| Compound | Theory | Remark | Bond dissociation energy at 0 K [eV] |
|---|---|---|---|
| gas-phase dissociation SiF(OEt) → SiF + OEt | CCSD(T)//ωB97X-D3(BJ) | not checked against measurements; a structure keeps a stray imaginary mode | 5.02 |
| cleavage of the GeCl2–NH2 bond in gas-phase GeCl2(NH2) | CCSD(T)//ωB97X-D3(BJ) | not checked against measurements | 1.62 |
| gas-phase dissociation P(OMe)2 → P(OMe) + OCH3 | B2GP-PLYP-D3(BJ)//ωB97X-D3(BJ) | not checked against measurements | 3.56 |
| cleavage of the Rh(CO)2(NO)–CO bond in gas-phase Rh(CO)3(NO) | r2SCAN-D4//ωB97X-D3(BJ) | not checked against measurements | 1.21 |
| the gas-phase dissociation MoOClBr → MoClBr + O | PBE0-D3(BJ)//ωB97X-D3(BJ) | not checked against measurements | 6.43 |
| the gas-phase dissociation PF4 → PF3 + F | CCSD(T)//ωB97X-D3(BJ) | not checked against measurements | 2.33 |
| the gas-phase dissociation ZrHF2 → ZrHF + F | ωB97M-V//ωB97X-D3(BJ) | not checked against measurements | 6.94 |
| the gas-phase dissociation TeOF2 → TeOF + F | r2SCAN-D4//ωB97X-D3(BJ) | not checked against measurements | 4.10 |